First-principles data

PBE run on BaSr₂Mg₃Ge₃ in P2₁/m, No. 11 finished: volume = 27.3 Å³ per atom
r2SCAN+rVV10 run on Ag2InGaTe4 in I-4 finished: magnetization M = 0.00 μB/atom
r2SCAN+rVV10 run on beta-tellurium trioxide finished: theoretical density = 6.46 g/cm^3, formation energy ΔE_cp relative to the most competing phases = -79 meV atom⁻¹, cohesive energy E_c = 3.77 eV atom⁻¹; vs measured: density = 5.08 g/cm³ (288 to 298 K)
r2SCAN+U run on Ra2TiTcO6 in Fm-3m finished: magnetization M = 0.00 μB/atom
HSE06 with spin-orbit coupling run on Rb2HgGeO4 in I-4 finished: E_g,dir − E_g (HSE06+SOC) = 0.00 eV, spin–orbit lowering of the HSE06 gap E_g = 0.03 eV
HSE06 run on Sr₂PtO in R3̄m, No. 166 finished: E_f = -1.56 eV atom⁻¹
r2SCAN run on lead tetrafluoride in I4/mmm, No. 139 finished: theoretical density = 6.40 g/cm^3, cohesive energy E_c = 3.31 eV atom⁻¹; vs measured: density = 6.7 g/cm³, cohesive energy = 3.02 eV per atom (heats of formation)
r2SCAN run on V₂CAs MAX phase finished: bulk modulus = 215 GPa
r2SCAN run on RbBF4 in Pnma finished: theoretical density = 3.15 g/cm^3, formation energy ΔE_cp relative to the most competing phases = -299 meV atom⁻¹, cohesive energy E_c = 5.00 eV atom⁻¹
PBE run on Ru₈H₃ in P3̄m1, No. 164, no spin finished: bulk modulus = 298 GPa
PBEsol run on Cu₂Mg₃S₄ in R3̄m, No. 166 finished: magnetization M = 0.00 μB/atom
PBEsol+DMFT at 600 K with a fixed double counting, paramagnetic run on ScFeC₂ in P4/nmm, No. 129, double counting: fixed, kelvin: 600 finished: PM-state E_gap (DMFT) = 0.0 eV, DMFT mass enhancement = 2.2, DMFT Sommerfeld coefficient C_el/T per formula unit = 19.9 mJ/(mol K²), long-time local moment from DMFT = 0.9 μ_B, instantaneous local moment (DFT+DMFT) = 1.96 μ_B